Simulation summary

compound	case	method	remark	result
a-GaZnO (Ga:Zn = 1:5)	Zn atom (bonded to 4 O at 1.94 to 2.06 Å) (the lower in coupling of 2 such), non-defective cell, melt-quench realization 4	HSE06 on r2SCAN geometries	such values missed their lab check; a learned potential made the glass; the sign means little, as η is near 1	QCC C_Q for Zn-67 -17.8 MHz
amorphous InGaZnO4 of low density (4.75 g/cm³)	Zn atom (bonded to 3 O and 1 H; to 4 O without the defect; 1.95 Å from the defect) at an O vacancy holding two H (charge 0; as two H on metals; the missing O was bonded to 2 In, 1 Ga and 1 Zn; nearest metals In at 2.0 Å, Ga at 2.3 Å, Zn at 2.6 Å, In at 2.6 Å and Zn at 3.5 Å)	r2SCAN meta-GGA	such values missed their lab check; a learned potential made the glass; includes a lasting rearrangement of the glass	QCC C_Q for Zn-67 34.2 MHz; electric field gradient asymmetry parameter 0.64
In-Ga-Zn oxide (amorphous, 5:1:6 metal atomic ratio)	Zn atom (bonded to 5 O; 2.65 Å from the defect) at an O vacancy holding two H (charge +2; as one H on metal and a hydroxyl; the missing O was bonded to 4 Zn; nearest metals Zn at 1.9 Å, Zn at 1.9 Å, Zn at 2.0 Å, Zn at 2.0 Å and Ga at 3.6 Å)	r2SCAN meta-GGA	such values missed their lab check; a learned potential made the glass	QCC C_Q for Zn-67 15.1 MHz; electric field gradient asymmetry parameter 0.76
a-InZnO (In:Zn = 1:2)	Zn atom (bonded to 5 O; to 4 O without the defect; 3.86 Å from the defect) at an O vacancy holding two H (charge 0; as two H on metals; the missing O was bonded to 2 In and 1 Zn; nearest metals Zn at 1.8 Å, In at 1.9 Å, In at 2.4 Å, In at 3.1 Å and Zn at 3.6 Å)	LAK on r2SCAN geometries	such values missed their lab check; a learned potential made the glass	QCC C_Q for Zn-67 -20.4 MHz
amorphous In-Zn oxide (In:Zn = 1:1)	Zn atom (bonded to 3 O; to 4 O without the defect; 1.95 Å from the defect) at an O vacancy (charge 0; the missing O was bonded to 1 In and 3 Zn; nearest metals In at 1.5 Å, Zn at 1.9 Å, Zn at 2.2 Å, Zn at 2.9 Å and Zn at 3.3 Å)	r2SCAN meta-GGA	such values missed their lab check; a learned potential made the glass	QCC C_Q for Zn-67 -29.0 MHz; electric field gradient asymmetry parameter 0.60
In-Ga-Zn oxide (amorphous, 2:1:3 metal atomic ratio)	Zn atom (bonded to 4 O; to 5 O without the defect; 2.37 Å from the defect) at an O vacancy (charge 0; the missing O was bonded to 2 In and 1 Zn; nearest metals In at 1.7 Å, In at 2.2 Å, Zn at 2.4 Å, In at 3.0 Å and In at 3.1 Å)	r2SCAN meta-GGA	such values missed their lab check; a learned potential made the glass; the sign means little, as η is near 1	QCC C_Q for Zn-67 37.7 MHz; electric field gradient asymmetry parameter 0.91
a-GaZnO (Ga:Zn = 2:1)	Zn atom (bonded to 4 O at 1.94 to 2.08 Å), non-defective cell, melt-quench realization 3	HSE06 on r2SCAN geometries	such values missed their lab check; a learned potential made the glass	QCC C_Q for Zn-67 13.0 MHz
In-Ga-Zn oxide (amorphous, 3:2:1 metal atomic ratio)	Zn atom (bonded to 4 O; 2.55 Å from the defect) at interstitial H (charge +1; as a hydroxyl; nearest metals In at 2.5 Å, Zn at 2.5 Å, Zn at 2.8 Å, In at 2.9 Å and In at 3.0 Å)	LAK on r2SCAN geometries	such values missed their lab check; a learned potential made the glass	QCC C_Q for Zn-67 17.9 MHz
In-Ga-Zn oxide (amorphous, 1:1:4 metal atomic ratio)	Zn atom (bonded to 4 O; 4.00 Å from the defect) at interstitial H (charge -1; as H on metal; nearest metals Zn at 1.6 Å, Zn at 1.7 Å, In at 2.9 Å, In at 2.9 Å and Zn at 3.0 Å)	r2SCAN meta-GGA	such values missed their lab check; a learned potential made the glass; usually not the lowest form at this charge	QCC C_Q for Zn-67 43.3 MHz; electric field gradient asymmetry parameter 0.21
amorphous In-Ga-Zn oxide (In:Ga:Zn = 5:1:3)	Zn atom (bonded to 4 O; 3.17 Å from the defect) at interstitial H (charge -1; as a hydroxyl; nearest metals Zn at 2.3 Å, In at 2.6 Å, Ga at 2.8 Å, In at 2.9 Å and Zn at 3.0 Å)	HSE06 on r2SCAN geometries	such values missed their lab check; a learned potential made the glass; it may ionize in a larger cell; metals trap two of the electrons, and in HSE06 such forms are almost never as stable as charge +1	QCC C_Q for Zn-67 -14.3 MHz
amorphous In-Ga-Zn oxide (In:Ga:Zn = 1:2:1)	Zn atom (bonded to 4 O at 1.93 to 2.11 Å), defect-free, quenched sample 7	r2SCAN meta-GGA	such values missed their lab check; a learned potential made the glass	QCC C_Q for Zn-67 21.7 MHz; electric field gradient asymmetry parameter 0.67
amorphous In-Zn oxide (In:Zn = 1:3)	Zn atom (bonded to 3 O; to 4 O without the defect; 1.53 Å from the defect) at an O vacancy (charge 0; the missing O was bonded to 1 In and 3 Zn; nearest metals Zn at 1.5 Å, Zn at 1.5 Å, In at 2.1 Å, Zn at 2.5 Å and Zn at 3.0 Å)	r2SCAN meta-GGA	such values missed their lab check; a learned potential made the glass; it may ionize in a larger cell; the sign means little, as η is near 1	QCC C_Q for Zn-67 12.5 MHz; electric field gradient asymmetry parameter 0.90
amorphous Ga-Zn oxide (Ga:Zn = 1:1)	Zn atom (bonded to 4 O; 4.00 Å from the defect) at an O vacancy (charge 0; the missing O was bonded to 2 Ga and 1 Zn; nearest metals Ga at 1.5 Å, Ga at 1.6 Å, Zn at 2.3 Å, Zn at 3.3 Å and Ga at 3.6 Å)	LAK on r2SCAN geometries	such values missed their lab check; a learned potential made the glass	QCC C_Q for Zn-67 -22.1 MHz
In-Ga-Zn oxide (amorphous, 1:3:6 metal atomic ratio)	Zn atom (bonded to 4 O; 3.67 Å from the defect) at an O vacancy holding two H (charge 0; as two H on metals; the missing O was bonded to 4 Zn; nearest metals Zn at 1.8 Å, Zn at 2.1 Å, Zn at 2.4 Å, Zn at 2.8 Å and Ga at 3.4 Å)	HSE06 on r2SCAN geometries	such values missed their lab check; a learned potential made the glass	QCC C_Q for Zn-67 27.8 MHz
In-Ga-Zn oxide (amorphous, 2:1:2 metal atomic ratio)	Zn atom (bonded to 5 O at 1.98 to 2.25 Å), non-defective cell, melt-quench realization 6	HSE06 on r2SCAN geometries	such values missed their lab check; a learned potential made the glass	QCC C_Q for Zn-67 15.1 MHz
a-InZnO (In:Zn = 1:5)	Zn atom (bonded to 4 O; 3.74 Å from the defect) at an O vacancy (charge +2; the missing O was bonded to 1 In and 3 Zn; nearest metals Zn at 2.4 Å, Zn at 2.5 Å, Zn at 2.7 Å, Zn at 3.1 Å and In at 3.1 Å)	HSE06 on r2SCAN geometries	such values missed their lab check; a learned potential made the glass; includes a lasting rearrangement of the glass	QCC C_Q for Zn-67 -18.7 MHz
In-Ga-Zn oxide (amorphous, 3:1:2 metal atomic ratio)	Zn atom (bonded to 5 O and 1 H; to 5 O without the defect; 1.81 Å from the defect) at an O vacancy with one H 2.3 Å away (charge -1; as H on metal; the missing O was bonded to 3 In and 1 Ga; the metals nearest to the vacant site are Ga at 1.8 Å, In at 2.1 Å, In at 2.3 Å, In at 2.7 Å and Zn at 3.0 Å)	LAK on r2SCAN geometries	such values missed their lab check; a learned potential made the glass; the structure isn't a minimum in HSE06; it may ionize in a larger cell; metals trap two of the electrons, and in HSE06 such forms are almost never as stable as charge +1	QCC C_Q for Zn-67 -16.2 MHz
amorphous Ga-Zn oxide (Ga:Zn = 5:1)	Zn atom (with a share of the trapped electrons; neighbours O at 1.94, 2.05 and 2.31 Å; nearest metal Ga at 2.49 Å; 3.03 Å from the defect) at interstitial H (charge -1; as a hydroxyl; nearest metals Ga at 2.4 Å, Ga at 2.5 Å, Ga at 2.5 Å, Ga at 2.6 Å and Zn at 2.6 Å)	LAK on r2SCAN geometries	such values missed their lab check; a learned potential made the glass; metals trap two of the electrons; includes a lasting rearrangement of the glass	QCC C_Q for Zn-67 31.2 MHz; electric field gradient asymmetry parameter 0.59
In-Ga-Zn oxide (amorphous, 1:1:2 metal atomic ratio)	Zn atom (bonded to 4 O; 3.42 Å from the defect) at an O vacancy holding one H (charge +1; as H on metal; the missing O was bonded to 1 Ga and 2 Zn; nearest metals Ga at 1.9 Å, Zn at 1.9 Å, Zn at 2.5 Å, Ga at 3.3 Å and Zn at 3.4 Å)	HSE06 on r2SCAN geometries	such values missed their lab check; a learned potential made the glass; the sign means little, as η is near 1	QCC C_Q for Zn-67 -11.5 MHz
In-Ga-Zn oxide (amorphous, 2:3:1 metal atomic ratio)	Zn atom (bonded to 5 O at 1.96 to 2.47 Å), non-defective cell, melt-quench realization 8	HSE06 on r2SCAN geometries	such values missed their lab check; a learned potential made the glass	QCC C_Q for Zn-67 -6.2 MHz
In-Ga-Zn oxide (amorphous, 1:4:1 metal atomic ratio)	Zn atom (neighbours O at 1.95, 1.97, 2.06 and 2.08 Å; nearest metal Ga at 3.05 Å; 3.1 Å from the defect) at an O vacancy (charge +2; the missing O was bonded to 1 In, 1 Ga and 1 Zn; nearest metals Ga at 2.0 Å, Zn at 2.3 Å, In at 2.8 Å, Ga at 3.1 Å and Zn at 3.1 Å)	r2SCAN meta-GGA	such values missed their lab check; a learned potential made the glass; includes a lasting rearrangement of the glass	QCC C_Q for Zn-67 22.7 MHz; electric field gradient asymmetry parameter 0.73
In-Ga-Zn oxide (amorphous, 1:3:2 metal atomic ratio)	Zn atom (bonded to 4 O; to 5 O without the defect; 3.80 Å from the defect) at an O vacancy (charge 0; the missing O was bonded to 1 Ga and 3 Zn; nearest metals Zn at 1.2 Å, Ga at 1.4 Å, Zn at 3.0 Å, Zn at 3.2 Å and Ga at 3.2 Å)	LAK on r2SCAN geometries	such values missed their lab check; a learned potential made the glass; includes a lasting rearrangement of the glass	QCC C_Q for Zn-67 29.2 MHz
a-GaZnO (Ga:Zn = 1:2)	Zn atom (bonded to 4 O at 1.92 to 2.11 Å), non-defective cell, melt-quench realization 6	r2SCAN meta-GGA	such values missed their lab check; a learned potential made the glass	QCC C_Q for Zn-67 -19.3 MHz; electric field gradient asymmetry parameter 0.89
a-InZnO (In:Zn = 2:1)	Zn atom (bonded to 5 O at 1.95 to 2.39 Å), non-defective cell, melt-quench realization 5	HSE06 on r2SCAN geometries	such values missed their lab check; a learned potential made the glass	QCC C_Q for Zn-67 -36.4 MHz